When a Ga atom (bonded to 5 O at 1.82 to 2.21 Å) in a-InGaZnO (In:Ga:Zn = 1:3:2) (quenched structure 4, no defects) is calculated with r²SCAN with semicore states (remark: such values missed their lab check; a learned potential made the glass), the ⁷¹Ga NMR quadrupolar coupling parameter C_Q is 27.4 MHz.
When the etch step (*O)3Si(SH) + HF(g) → (*O)3SiF + H2S(g) (HF replacing SH) on α-cristobalite SiO2(101) at a single-silanol coverage of 4.9 groups/nm² (in-plane cell area of 1.63 nm²) is calculated with r²SCAN+rVV10 (remark: this method missed its lab check on barriers), the E(TS) − E(adsorbed reactants) is 1.44 eV, the transition-state energy relative to the separated reactants is 0.89 eV and the reverse barrier from the adsorbed products is 1.90 eV.
When the product complex of the gas-phase abstraction Mo(PhEt)2 + OH → Mo(cyclo[C(CHCH3)CHCHCHCHCH])(PhEt) + H2O (doublet; PhEt: ethylbenzene) is calculated with ωB97X-D3(BJ), the distance between the C and H atoms whose bond is broken in the reaction is 2.21 Å, the carbon-hydrogen bond order from Mayer analysis for the bond that the reaction breaks is 0.07, the d(O–H) for the bond formed by the reaction is 0.98 Å and the Mayer bond order for the oxygen–hydrogen bond established in the course of the reaction is 0.95.
We ran rev-vdW-DF2//r²SCAN+rVV10 on the etch step *RuO3 + *Cl → RuO3Cl(g) (the Ru is an adatom, and takes Cl from the terrace) on Ru(0001) bearing 6.0 terrace Cl per nm² (cell area 1.01 nm²) (remark: not checked against measurements; a higher saddle may lie on the way; the open-shell product is less sure; the saddle may be that of another motion) and found that its effective barrier including desorption, defined as the largest rise from any state to a later state is 4.96 eV.